- elementary step ZnF2* + * → ZnF* + F* on Ru(0001): harmonic transition-state theory on optB88-vdW//rev-vdW-DF2 (remark: the same calculation in rev-vdW-DF2 missed its lab check on barriers; no saddle was found on the path) log10 of the forward rate constant in s⁻¹ (200 °C) 11.6, log10 of the forward rate constant in s⁻¹ (300 °C) 12.1, log10 of the forward rate constant in s⁻¹ (400 °C) 12.5, log10 of the backward rate constant in s⁻¹ (300 °C, per site at unit coverages) 11.0, log10 of the reaction probability per collision from the gas (300 °C) 0.0
- the reaction CH3CCH* → CH2CCH* + H* on Mo(321): harmonic transition-state theory on r2SCAN+rVV10//rev-vdW-DF2 (remark: the same calculation in rev-vdW-DF2 missed its lab check on barriers) log10 of the forward rate constant in s⁻¹ (200 °C) 8.7, log10 of the forward rate constant in s⁻¹ (300 °C) 9.4, log10 of the forward rate constant in s⁻¹ (400 °C) 9.8, log10 of the backward rate constant in s⁻¹ (300 °C, per site at unit coverages) 6.1, log10 of the reaction probability per collision from the gas (300 °C) 0.0
- C–Si bond scission of adsorbed SiC to C* and Si* on Ir(211): harmonic transition-state theory on RPBE//rev-vdW-DF2 log10 of the forward rate constant in s⁻¹ (200 °C) 10.0, log10 of the forward rate constant in s⁻¹ (300 °C) 10.6, log10 of the forward rate constant in s⁻¹ (400 °C) 11.0, log10 of the backward rate constant in s⁻¹ (300 °C, per site at unit coverages) 2.8
- the reaction HCl* → Cl* + H* on Rh(111) precovered with 7.0 Cl per nm², 1.01 nm² cell: harmonic transition-state theory on r2SCAN+rVV10//rev-vdW-DF2 (remark: the same calculation in rev-vdW-DF2 missed its lab check on clean surfaces' barriers; the slab's lower magnetic state isn't used) log10 of the forward rate constant in s⁻¹ (200 °C) 8.9, log10 of the forward rate constant in s⁻¹ (300 °C) 9.4, log10 of the forward rate constant in s⁻¹ (400 °C) 9.8, log10 of the backward rate constant in s⁻¹ (300 °C, per site at unit coverages) 7.0
- loss of hydrogen to the surface, cyclo[CH2CH2CH2CH2CHCH]* → cyclo[CH2CH2CH2CHCHCH]* + H*, on Si-terminated C54-TiSi2(111): harmonic transition-state theory on optB88-vdW//rev-vdW-DF2 (remark: the same calculation in rev-vdW-DF2 missed its lab check on barriers) log10 of the forward rate constant in s⁻¹ (200 °C) 4.3, log10 of the forward rate constant in s⁻¹ (300 °C) 6.0, log10 of the forward rate constant in s⁻¹ (400 °C) 7.2, log10 of the backward rate constant in s⁻¹ (300 °C, per site at unit coverages) 7.7, log10 of the reaction probability per collision from the gas (300 °C) -4.9